r²SCAN+rVV10 gives threefold-coordinated Si with back bonds to one Ge, one O and one Si near the interface of HfO₂/SiO₂ on Si-strained Si₀.₇₅Ge₀.₂₅(001) (0.6 Å into the Si0.75Ge0.25 from interface 1, the upper (001) face of Si0.75Ge0.25 against SiO2, total charge 0, reaction: Si• + H2O → Si-OH + H) (remark: one path at one site in one model; the released atom ends up bonded, not free; an end point may not be fully relaxed; the products have a lower arrangement; not checked against measurements) an energy of the final state with respect to the neutral dangling bond plus free H₂O of -0.58 eV. HISS gives an unsaturated Ge bond with Ge_2Si back-bonds near the SiO₂/Si₀.₂₅Ge₀.₇₅(001) interface, Si₀.₂₅Ge₀.₇₅ being strain-free (0.5 Å into the Si0.25Ge0.75 from interface 2, total charge 0, reaction: Ge• + H2O → Ge-OH + H) (remark: one path at one site in one model; the released atom ends up bonded, not free; an end point may not be fully relaxed; the path dips below its end; not checked against measurements) an energy of the final state with respect to the neutral dangling bond plus free H₂O of 1.63 eV. RPBE predicts that threefold-coordinated Ge atom bonded to two Ge and one O, close to the HfO₂/Ge(001) interface (0.4 Å into the Ge from interface 2, the lower (001) face of Ge against HfO2, total charge 0, reaction: Ge• + H2O → Ge-OH + H) (remark: one path at one site in one model; the released atom ends up bonded, not free; may include a change elsewhere in the stack; not checked against measurements) has an energy of the final state with respect to the neutral dangling bond plus free H₂O of 1.26 eV.